First-principles data

Within PBEsol on rescaled r2SCAN geometries (VASP), Tl on Ge's site at the I3 (T2) stacking fault on (0001) in Ge in P63/mmc (charge -1, relative to its site in the bulk) (remark: not checked against measurements) is found to have a site energy ΔE in a hexagonal (ABA) stacking environment, 1.2 Å from the central plane of the planar defect of -0.011 eV and an E$_{seg}$ (cubic stacking, 2.1 Å from the fault midplane) of 0.026 eV.
Within HSE06 on r2SCAN geometries (VASP), Si-site Se substitution at the I3 (T2) fault lying in the (0001) plane of Si (silicon) in P6$_{3}$/mmc, no. 194 (q = 0, with respect to the same defect in the bulk) (remark: not checked against measurements) is found to have a site energy ΔE in a hexagonal (ABA) stacking environment, 1.2 Å from the central plane of the planar defect of 0.123 eV and an E$_{seg}$ (cubic stacking, 2.0 Å from the fault midplane) of -0.007 eV.
V on Si's site at the stacking fault (4,1) on (0001) in SiC in P63mc (4H polytype, Zhdanov numbers counted towards the Si face, charge +1, relative to its cubic site in the bulk on the polar fault's lower-energy side) was studied in HSE06 on r2SCAN geometries (VASP) (remark: not checked against measurements; uncertain by about 0.005 eV from the potential step across the fault), where its segregation energy in a cubic-stacked layer 0.3 Å from the fault centre towards the cation face equals 0.077 eV, its relative defect energy ΔE at a cubic (k) site 2.2 Å from the fault mid-plane towards the anion-polar face equals 0.023 eV and its relative defect energy ΔE at a cubic (k) site 4.7 Å from the fault mid-plane towards the anion-polar face equals 0.000 eV.
Within PBEsol on rescaled r2SCAN geometries (VASP), calcium replacing gallium at the intrinsic stacking fault on the (111) plane in GaAs (gallium arsenide) in F$\bar{4}$3m, no. 216 (-1 charge state, referenced to the corresponding bulk site on the energetically favored side of the polar fault) (remark: not checked against measurements; uncertain by about 0.005 eV from the potential step across the fault) is found to have an E$_{seg}$ (hexagonal stacking, 0.4 Å from the fault midplane toward the cation face) of -0.164 eV and a site energy at 2.9 Å from the fault center toward the anion face (hexagonal stacking) of -0.065 eV.